Computed values

Within PET-OMat-S (machine-learned potential), GeSiO4 (space group #65) (+2% [010] uniaxial strain) is found to have an average volume per atom of 9.0 Å3/atom.
Within rev-vdW-DF2, cobalt copper telluride (CoCuTe3) (space group #12) ((001) biaxial strain, ε = +2%) is found to have an average volume per atom of 22.4 Å3/atom.
HgMg3S2Te2 (space group #156) was studied in PBEsol, where its average volume per atom equals 28.0 Å3/atom.
NbW3S7Se (space group #6) ((001) biaxial strain, ε = -2%) was studied in LDA, where its average volume per atom equals 16.9 Å3/atom.